First-principles data

amorphous HfO$_{2}$ with 6.7×10¹⁴ OH/cm², reaction O-H* + HfCl4 → O-HfCl3* + HCl at a full inhibitor layer of 1,3-dimethylimidazol-2-ylidene (bound by IMe + H* → C5H9N2*; 0.8 per nm²), 1.19 nm² periodic slab, gas held at 10 Pa | transition-state theory on rev-vdW-DF2//r2SCAN+rVV10 (remark: not checked against measurements; from a constrained structure, not a true saddle; one patch of a glass that a learned potential made; the products lie above the transition state; with estimated vibrations) | log10 of the net rate per site in s⁻¹ at 150 °C, ignoring competing reactions -3.5 | log10 of the net rate per site in s⁻¹ at 250 °C, ignoring competing reactions 0.0 | log10 of the net rate per site in s⁻¹ at 350 °C, ignoring competing reactions 2.3
bare Cu(100) surface, reaction HfCp(NMe2)3 → C11H22HfN3* + H* (by C-H scission; HfCp(NMe2)3 = (cyclopentadienyl)tris(dimethylamido)hafnium), 1.01 nm² periodic slab, gas held at 10 Pa | transition-state theory on rev-vdW-DF2//r2SCAN+rVV10 (remark: this method missed its lab check on sticking probabilities; assumes that the H is carried off; crowded by its periodic images; the adsorbed molecule has a nearly broken bond) | log10 of the net rate per site in s⁻¹ at 150 °C, ignoring competing reactions -4.0 | log10 of the net rate per site in s⁻¹ at 250 °C, ignoring competing reactions -4.2 | log10 of the net rate per site in s⁻¹ at 350 °C, ignoring competing reactions -4.3 | log10 of the net rate per site in s⁻¹ at 450 °C, ignoring competing reactions -4.4
bare Co(0001), tricarbonyl(trimethylenemethane)ruthenium adsorbed on a full inhibitor layer of butylphosphonic acid (bound by BuPO3H2 → PC4H10O3* + ½ H2; 5.4 per nm²), less one molecule per cell,, 1.47 nm² cell, gas at 10 Pa | transition-state theory on rev-vdW-DF2//r2SCAN+rVV10 (remark: not checked against measurements; with estimated vibrations) | log₁₀ of the equilibrium fractional surface coverage of the undissociated molecule at 250 °C, reactions excluded -8.8
OH-terminated wurtzite ZnO(0001) with a bridging hydroxyl density of 5.6 nm⁻², reaction HfCl4 → HfCl3* + Cl* at a full inhibitor layer of (dimethylamino)trimethylsilane (bound by SiMe3(NMe2) + H* → SiC3H9* + C2H7N; 2.8 per nm²), less one molecule per cell,, 1.44 nm² periodic slab, gas held at 10 Pa | transition-state theory on r2SCAN+rVV10 (remark: not checked against measurements; the polar slab has an unscreened field; with estimated vibrations) | lg(A/s⁻¹) for the forward reaction of the adsorbed reactant, T = 250 °C 12.8 | log10 of the surface reaction rate constant relative to the adsorbed state, k in s⁻¹, T = 250 °C 7.2